hexagonal WMo₂SnSe₈ in P-6m2, hexagonal
functional: PBE+D3(BJ)
DOS near E_F (about ±0.4 eV): 0.196 states/eV per atom

trigonal TaSi₅C₆ in P3m1, trigonal
functional: r²SCAN
DOS near E_F (about ±0.4 eV): 0.137 states/eV per atom

rhombohedral Ge₂Sb₄Se₃Te₅ in R3m, rhombohedral
functional: rev-vdW-DF2
DOS near E_F (about ±0.4 eV): 0.372 states/eV per atom

monoclinic B₆N₅P in Cm, monoclinic, +1.6% isotropic strain within the (001) plane
functional: rev-vdW-DF2
remark: doubtful
DOS near E_F (about ±0.4 eV): 0.077 states/eV per atom
strain-induced change in total energy: 7.573 meV/atom